Simulation summary

La6AgTe8 in R-3 was studied in r2SCAN+rVV10, where its occupied Te 5s band center relative to the Fermi level equals -11.85 eV, its per-atom electron population of the occupied Te(5p) states equals 4.5 and its occupied Te 5p band center relative to the Fermi level equals -3.49 eV.